crystal	system	theory	remark	core-level C 1s binding-energy shift (relative to C bonded to 2 H, N and C in gaseous Hf(NEt2)4, a mean over 8 such atoms, after adding the adsorbate-free surface's work function) [eV]	initial-state part of the C 1s shift (relative to C bonded to 2 H, N and C in gaseous Hf(NEt2)4, a mean over 8 such atoms, after adding the adsorbate-free surface's work function) [eV]	final-state (screening) part of the C 1s shift (relative to C bonded to 2 H, N and C in gaseous Hf(NEt2)4, a mean over 8 such atoms, after adding the adsorbate-free surface's work function) [eV]
Mo(110) (clean surface)	C atom (bonded to 2 H, N and C; C-N 1.47 Å, C-C 1.52 Å; one of 5 alike) of intact adsorbed Hf(NEt2)4, coverage 0.65 per nm²	r2SCAN ΔSCF on r2SCAN+rVV10 geometries	not checked against measurements	-0.37	2.09	-2.46